{"compound": "reactant complex of the gas-phase ligand exchange RhCp(CO)2 + AlCl3 → RhCl(CO)2 + AlCpCl2", "system": "singlet state", "method": "PW6B95-D3(BJ)//ωB97X-D3(BJ)", "remark": "not checked against measurements", "ΔH(298 K) relative to separated reactants [kJ mol⁻¹]": -108.7}
{"compound": "methylated amorphous SiO2 (a model of SiOCH), with 2.8 Si-CH3 and 1.4 OH per nm²", "system": "reaction O-H* + Ru(EtCp)(dmpd) → O-Ru(EtCp)* + Hdmpd (Ru(EtCp)(dmpd) = (2,4-dimethylpentadienyl)(ethylcyclopentadienyl)ruthenium) at a full inhibitor layer of acetic acid (bound by AcOH + OH* → C2H3O2* + H2O; 0.7 per nm²), 1.45 nm² cell", "method": "r2SCAN+rVV10", "remark": "one patch of a glass that a learned potential made; the slab may have a lower form", "reacting H-C distance at the transition state [Å]": 1.44, "reacting Ru-O distance at the transition state [Å]": 2.16, "reacting O-H distance at the transition state [Å]": 1.17, "reacting ruthenium–carbon distance at the transition state, shortest of 5 [Å]": 2.15, "TS Ru–C distance (reacting, longest of 5) [Å]": 3.51}